Simulation summary

At the DFT (r2SCAN) level, substitutional Ca on the Eu site (Ca_Eu) in EuNiSi2 (No. 63) (1 in 8) (remark: not the ground state) shows an energy of substitution of 0.36 eV.
At the rMS-RPBEl level, substitutional S on the O site (S_O) (4-fold site) in Mn2Sb2O7 (No. 227) (1 in 28) (remark: not the ground state; doubtful: it includes the strain energy of another functional's geometry) shows an energy of substitution of 0.91 eV.
According to hybrid DFT (HSE06), substitutional S on the P site (S_P) (site 3 of 3) in In7NP6 (No. 8) (1 in 12) (remark: doubtful: it includes the strain energy of another functional's geometry) has an energy of substitution of -0.36 eV.
At the r2SCAN+rVV10 level, substitutional Zn on the Fe site (Zn_Fe) in ordered Zr0.5Ti0.5FeIrAl (No. 115) (1 in 8) shows an energy of substitution of 0.20 eV.
At the PET-MAD-S 1.6 (machine-learned potential) level, substitutional Ge on the Si site (Ge_Si) (site 2 of 3) in CoSi4 (No. 152) (1 in 24) shows an energy of substitution of 0.29 eV.
At the DFT (LDA) level, substitutional Mo on the Au site (Mo_Au) in yuanjiangite (AuSn) (1 in 16) (remark: doubtful: it includes the strain energy of another functional's geometry) shows an energy of substitution of 1.77 eV.
According to DFT (r2SCAN), substitutional Sr on the Ra site (Sr_Ra) in RaHfO3 (No. 221) (1 in 8) has an energy of substitution of -0.22 eV.
At the DFT-PBEsol level, substitutional Li on the Mg site (Li_Mg) (12-fold site) in Mg2Rh (No. 189) (1 in 18) shows an energy of substitution of 0.39 eV.
At the DFT-PBEsol level, substitutional Hf on the Sb site (Hf_Sb) (6-fold site) in Sb4Te3 (No. 166) (1 in 16) shows an energy of substitution of -1.02 eV.
At the optPBE-vdW level, substitutional B on the C site (B_C) (6-fold site) in Al8C3N4 (No. 166) (1 in 9) (remark: doubtful: it includes the strain energy of another functional's geometry) shows an energy of substitution of -0.44 eV.
According to hybrid DFT (HSE06), substitutional Au on the Ag site (Au_Ag) in wurtz-stannite AgCd2GaS4 (1 in 4) has an energy of substitution of 0.73 eV.
At the r2SCAN+SOC level, Rh substituting for Al in delafossite AgAlO2 (R-3m) (1 in 13) shows an energy of substitution of 5.82 eV.
According to MACE-MPA-0 (machine-learned potential), Zn substituting for Co in Mg2FeCo3 (R-3m) (1 in 12) has an energy of substitution of -0.21 eV.
According to r2SCAN+D3(BJ), S substituting for Br (4-fold site) in RbCu2Br3 (Cmcm) (1 in 12) has an energy of substitution of 0.35 eV.
According to DFT-PBEsol, substitutional Sb on the P site (Sb_P) in ordered AlP0.25As0.75 (No. 121) (1 in 5) has an energy of substitution of 1.14 eV.
At the AM05 level, substitutional Ge on the Al site (Ge_Al) in Hf2Cr3Al (No. 166) (1 in 4) (remark: doubtful: it includes the strain energy of another functional's geometry) shows an energy of substitution of -0.82 eV.
According to hybrid DFT (HSE06), substitutional In on the Si site (In_Si) in BaUSi2O8 (No. 63) (1 in 4) (remark: doubtful: it includes the strain energy of another functional's geometry) has an energy of substitution of 7.91 eV.
According to vdW-DF3-opt1, substitutional Bi on the Hf site (Bi_Hf) in HfTe5 (No. 63) (1 in 6) (remark: doubtful) has an energy of substitution of 3.29 eV.
At the WC level, substitutional Hf on the Lu site (Hf_Lu) in LuCuO2 (No. 166) (1 in 7) (remark: doubtful: it includes the strain energy of another functional's geometry) shows an energy of substitution of 1.53 eV.
At the hybrid DFT (HSE06) level, substitutional Cu on the Mn site (Cu_Mn) in TiMoMn4 (No. 216) (1 in 16) (remark: doubtful: it includes the strain energy of another functional's geometry) shows an energy of substitution of -1.26 eV.
At the hybrid DFT (HSE06) level, substitutional As on the Ge site (As_Ge) in BaRh3Ge2 (No. 191) (1 in 12) shows an energy of substitution of -0.25 eV.
At the MACE-MPA-0 (machine-learned potential) level, substitutional Pd on the Rh site (Pd_Rh) (next to 12 Rh) in YRh7 (No. 225) (1 in 28) shows an energy of substitution of 0.16 eV.
At the WC level, substitutional Hg on the Cd site (Hg_Cd) in ordered Cd0.25Zn0.75Se0.5Te0.5 (No. 156) (1 in 4) (remark: doubtful: it includes the strain energy of another functional's geometry) shows an energy of substitution of 0.42 eV.
At the vdW-DF-cx level, substitutional Zn on the Ag site (Zn_Ag) in CsRb2Ag3Bi2 (No. 166) (1 in 12) (remark: doubtful: it includes the strain energy of another functional's geometry) shows an energy of substitution of 0.71 eV.